Calculated properties

trigonal MgSc2SnO6 in P-3m1, (10-10) face, film thickness 5.8 Å by HSE06 => ionization energy 6.36 eV
tetragonal ZrPt6Sn in P4/mmm by AM05 => density of states within about 0.4 eV of the Fermi level 0.322 states/eV per atom
rhombohedral aluminium chloride in R-3, sheet, number of layers: 3 by HLE17 => electron affinity 3.51 eV
trigonal In6P4AsSb in P3m1, Ge on the As site (Ge(As)), 1 of 4 replaced by AM05 => calculated gap between filled and empty levels 0.000 eV